Computed values

reaction SiF2I2* → SiF2I* + I* on Si-terminated ZrSi2(021) (axes c < a < b) by r2SCAN+rVV10//rev-vdW-DF2 (remark: not checked against measurements) => surface reaction energy ΔE, each adsorbate in its own cell -1.93 eV
Ni(111) surface reaction step NiCl2(s) + Si(CH3)3(s) → NiCl(s) + SiCl(CH3)3(s), with (s) denoting an adsorbed surface species by optB88-vdW//rev-vdW-DF2 (remark: this method puts whole depositions too far uphill) => surface reaction energy ΔE, each adsorbate in its own cell 0.76 eV
reaction W(cyclo[CCHCHCHCHCH])* → W* + cyclo[CCHCHCHCHCH]* on Si-terminated tetragonal WSi2(112) precovered with 14.5 Si per nm², A = 1.24 nm² by r2SCAN+rVV10//rev-vdW-DF2 (remark: this method puts whole depositions too far uphill; the surface itself rearranges; the layer rearranges into a higher form than its reference, and a lower one may exist; an adsorbed state may be short-lived; the layer rearranges into a lower form than its reference; the search may have missed a lower arrangement of the layer) => surface reaction energy ΔE, each adsorbate in its own cell -0.26 eV
reaction SiH2SiH2* → 2 SiH2* on Sc/Si-terminated ScSi(010) (axes c < a < b) by optB88-vdW//rev-vdW-DF2 (remark: not checked against measurements) => surface reaction energy ΔE, each adsorbate in its own cell 0.18 eV
dissociation step *Al(C2H5)F → *AlF + *C2H5 on the (110) facet of RuAl terminated by both Al and Ru by RPBE//rev-vdW-DF2 (remark: this method puts whole depositions too far uphill) => surface reaction energy ΔE, each adsorbate in its own cell -0.18 eV
the reaction Mo(NH3)P(PF3)3* → Mo(NH3)P(PF3)2* + PF3* on Mo/N-terminated β-Mo2N(001) by r2SCAN+rVV10//rev-vdW-DF2 (remark: this method puts whole depositions too far uphill) => surface reaction energy ΔE, each adsorbate in its own cell -1.04 eV
the reaction CH3OH* → CH2OH* + H* on Mo(110) precovered with 2.3 (EtCp) per nm², 1.75 nm² cell by rev-vdW-DF2 (remark: not checked against measurements) => surface reaction energy ΔE, each adsorbate in its own cell -0.59 eV
adsorbed AlI4 → adsorbed AlI3 + adsorbed I on θ-CuAl2(101) with Al/Cu termination by RPBE//rev-vdW-DF2 (remark: this method puts whole depositions too far uphill) => surface reaction energy ΔE, each adsorbate in its own cell -0.84 eV
H-passivated Ge(001)-(2×1), reaction SiCl4(g) + H* → SiCl3* + HCl(g) (exchange with a surface group; the two bonds swap partners) at a surface Ge atom, surface supercell of 2.56 nm² by HSE06-D3(BJ)//r2SCAN+rVV10 (remark: not checked against measurements) => E(separated products) − E(separated reactants) -0.01 eV
3C-SiC(001) (2×1), H-covered apart from the site, reaction SiH3* + H* → SiH2* + H2(g) (elimination from an adsorbed fragment; the group's H leaves with the other site's H) at the two atoms of one dimer (Si-SiH3 and Si-H), surface supercell of 1.52 nm² by RPBE//r2SCAN+rVV10 (remark: not checked against measurements) => reaction energy to the separated products at the best site found 1.62 eV
the reaction SiH2I2* → SiHI2* + H* on Si-terminated TaSi2(10-12) precovered with 3.9 N(CH3)2 per nm², 1.53 nm² cell by r2SCAN+rVV10//rev-vdW-DF2 (remark: not checked against measurements; an adsorbed state may be short-lived; it may split as it lands; the surface itself rearranges; the layer rearranges into a higher form than its reference, and a lower one may exist) => surface reaction energy ΔE, each adsorbate in its own cell -0.09 eV
reaction Ru(acac)2(CO)2* → Ru(acac)2(CO)* + CO* on Ru(10-15), acac: acetylacetonate by rev-vdW-DF2 (remark: this method puts whole depositions too far uphill) => surface reaction energy ΔE, each adsorbate in its own cell -2.26 eV
dissociation of adsorbed SiH2Cl into adsorbed SiH2 and Cl on the Si/Ti-terminated Ti5Si3(0001) surface by RPBE//rev-vdW-DF2 (remark: not checked against measurements; the program warned about an electronic state) => surface reaction energy ΔE, each adsorbate in its own cell -0.85 eV
reaction Al(CH3)(Cp)* → Al(CH3)* + (Cp)* on Al-terminated D023-ZrAl3(110) by rev-vdW-DF2 (remark: this method puts whole depositions too far uphill) => surface reaction energy ΔE, each adsorbate in its own cell -0.25 eV
OH-terminated α-cristobalite SiO2(101) with 4.9 OH nm⁻² as single silanols, reaction O-SiHCl2* + O → O-SiCl2* + OH (hydrogen abstraction by a radical; following O-H* + SiHCl3 → O-SiHCl2* + HCl; the grafted Si is bonded to one O of the surface), simulation cell of area 1.63 nm² by RPBE//r2SCAN+rVV10 (remark: not checked against measurements; other bonds change too) => net energy change from isolated reactants to isolated products -0.33 eV
CHCHCHCCHCH + O → CHCHCCHCCH + OH reaction with all species adsorbed on Rh(100) by rev-vdW-DF2 (remark: not checked against measurements) => surface reaction energy ΔE, each adsorbate in its own cell -0.29 eV